Calculated properties

Task: estimate the CHGNet 0.3.0 (machine-learned potential) result for RuW7 in No. 229 (+1.6% uniaxial strain parallel to [111]).
Answer: total energy per atom referenced to zero strain 2.441 meV atom⁻¹ and σ (uniaxial, tension positive) 2.903 GPa

Task: estimate the DFT-PBEsol result for tetragonal HfO2 ([001], [100] shear strain component = +4.5%).
Answer: total energy per atom referenced to zero strain 1.974 meV atom⁻¹ and τ 1.233 GPa

Q: What does PBE+D3 give for 3C-SiC (-2% biaxial strain parallel to (001))?
A: The total energy per atom referenced to zero strain is 11.90 meV atom⁻¹ and the mean in-plane normal stress in the tension-positive convention is -9.269 GPa.

Task: estimate the MACE-MPA-0 (machine-learned potential) result for WMoO6 in No. 74 (+1% uniaxial strain parallel to [010]).
Answer: total energy per atom referenced to zero strain 1.872 meV atom⁻¹ and σ (uniaxial, tension positive) 4.110 GPa

Task: estimate the Stillinger-Weber (force field) result for Cd4Hg2STe5 in P3m1 (+1% uniaxial strain along [0001]).
Answer: total energy per atom referenced to zero strain 0.600 meV atom⁻¹ and σ (uniaxial, tension positive) 0.592 GPa

Q: What does DFT-PBE give for Cd4SSe2Te in No. 156 (+1% biaxial strain parallel to (0001))?
A: The total energy per atom referenced to zero strain is 1.224 meV atom⁻¹ and the mean in-plane normal stress in the tension-positive convention is 0.730 GPa.

Task: estimate the DFT (LDA) result for CuInAsCl in No. 24 (+1% biaxial strain parallel to (100)).
Answer: total energy per atom referenced to zero strain 0.693 meV atom⁻¹ and mean in-plane normal stress in the tension-positive convention 0.465 GPa

Q: What does CHGNet 0.3.0+D3(BJ) (machine-learned potential) give for Li5Cl4Br in No. 71 (+1.2% biaxial strain parallel to (010))?
A: The total energy per atom referenced to zero strain is 0.880 meV atom⁻¹ and the mean in-plane normal stress in the tension-positive convention is 0.650 GPa.

Task: estimate the PET-OMat-S (machine-learned potential) result for ScCu3In2O6 in No. 12 (+1.6% biaxial strain parallel to (001)).
Answer: total energy per atom referenced to zero strain 3.841 meV atom⁻¹ and mean in-plane normal stress in the tension-positive convention 2.712 GPa

Q: What does DFT-PBE give for Sr2AlTaO6 in P4/mmm (+2.4% shear strain between [001] and [100])?
A: The total energy per atom referenced to zero strain is 2.436 meV atom⁻¹ and the τ is 2.621 GPa.

Q: What does MACE-MPA-0 (machine-learned potential) give for rock-salt LiH (+3% uniaxial strain parallel to [110])?
A: The total energy per atom referenced to zero strain is 2.000 meV atom⁻¹ and the σ (uniaxial, tension positive) is 2.579 GPa.

Task: estimate the CHGNet 0.3.0 (machine-learned potential) result for cubic perovskite RbMnF3 in Pm-3m (+2% uniaxial strain along [110]).
Answer: total energy per atom referenced to zero strain 1.190 meV atom⁻¹ and σ (uniaxial, tension positive) 1.157 GPa